Simulation summary

rev-vdW-DF2 predicts that MoO2(acac)2 adsorbed on Mo(321) precovered with 7.8 H per nm² (1.67 nm² cell, acac: acetylacetonate) has a minimum Mo-Mo bond length between adsorbate and surface of 2.67 angstrom, a minimum adsorbate–surface O–Mo distance of 1.99 angstrom, a minimum adsorbate–surface C–Mo distance of 2.23 angstrom, a minimum adsorbate–surface H–Mo distance of 2.02 angstrom, a max. C-C bond length (adsorbate) of 1.54 angstrom and a maximum Mo-O bond length within the adsorbate of 2.14 angstrom.